{"compound": "NbO(100) surface", "space_group": "Pm-3m, cubic", "method": "RPBE", "RPBE adsorption energy of H [eV]": -0.46, "DFT-RPBE OH adsorption energy [eV]": -1.489, "RPBE adsorption energy of H relative to that of OH [eV]": 1.03}
{"compound": "Pd6Mg5Y", "space_group": "Cmmm, orthorhombic", "method": "RPBE", "RPBE adsorption energy of H [eV]": -0.29}
{"compound": "FeCrP(210) surface", "space_group": "Pnma, orthorhombic", "system": "slab: large", "method": "RPBE", "RPBE adsorption energy of H [eV]": -0.745}
{"compound": "Co4GaSe8", "space_group": "F-43m", "system": "(100) surface", "method": "RPBE", "RPBE adsorption energy of H [eV]": 0.32}